{"compound": "TiF4 adsorbed on Al-terminated Al3Ti(110) precovered with 17.1 H per nm²", "system": "1.4 nm² cell", "method": "r2SCAN+rVV10//rev-vdW-DF2", "remark": "the same calculation in rev-vdW-DF2 missed its lab check on clean surfaces; the search may have missed a lower arrangement of the layer", "binding energy to the surface (negative if bound) [eV]": -1.19}
{"compound": "amorphous Ga-Zn-O with Ga:Zn = 2:1", "system": "Ga atom (neighbours O at 1.85, 1.88, 1.89 and 1.89 Å; nearest metal Ga at 2.98 Å), defect-free, melt-quenched sample 6", "method": "LAK ΔSCF on r2SCAN geometries", "remark": "not checked against measurements; a learned potential made the glass", "gallium 2p core-level binding energy minus its mean value in the film without defects [eV]": 0.17}
{"compound": "amorphous Ga-Zn-O with Ga:Zn = 1:1", "system": "hydroxyl's O at an O vacancy holding two H (charge +2)", "method": "LAK ΔSCF on r2SCAN geometries", "remark": "a learned potential made the glass; without the cell's charged background, about 0.2 eV higher per unit of positive charge; some sites include a lasting rearrangement of the glass", "O 1s BE shift vs. the defect-free film's O mean (average of 8 sites) [eV]": 1.66, "O 1s BE shift vs. the defect-free film's O mean (lowest of 8 sites) [eV]": 1.36, "shift in O 1s core-electron binding energy (ΔCEBE) from the O average of the film without defects, maximum of 8 sites [eV]": 2.10, "mean shift in O 1s core-electron binding energy (ΔCEBE) across the 3 sites whose first coordination shell is 2 Ga, measured from the O average in the defect-free film [eV]": 1.90, "mean shift in O 1s core-electron binding energy (ΔCEBE) across the 3 sites whose first coordination shell is 3 Zn, measured from the O average in the defect-free film [eV]": 1.51}
{"compound": "reaction Hf(CH3O)(MeCp)2(CH3)(g) + 1/2 Si2Cl6(g) → HfSi(s) + 2 cyclo[C(CH2)CHCHCHCH](g) + CO(g) + 1/2 H2(g) + CH4(g) + 3 HCl(g)", "method": "r2SCAN+rVV10//rev-vdW-DF2", "remark": "this method missed its lab check, putting depositions too far uphill", "electronic energy of reaction [eV]": 8.47, "reaction Gibbs energy at 200 °C with all gaseous species at partial pressures of 1 bar [eV]": 3.80, "reaction Gibbs energy at 300 °C with all gaseous species at partial pressures of 1 bar [eV]": 2.96, "reaction Gibbs energy at 400 °C with all gaseous species at partial pressures of 1 bar [eV]": 2.13}